We ran WC on wurtzite BeSe (space group P6_3mc) (biaxially strained by -1.5% in the (11-20) plane) and found that its V/N is 17 Å^3/atom. We ran GAM on tetragonal Fe2Co3Pt (space group P4mm) and found that its V/N is 12 Å^3/atom. When tetragonal InAlSn2 (space group P4/mmm) is calculated with PET-MAD-S 1.6 (machine-learned potential), the V/N is 24 Å^3/atom. We ran LDA+U on Mg2CdZnTe4 (space group P-4m2) (+2% biaxial strain in the (110) plane) and found that its V/N is 31 Å^3/atom.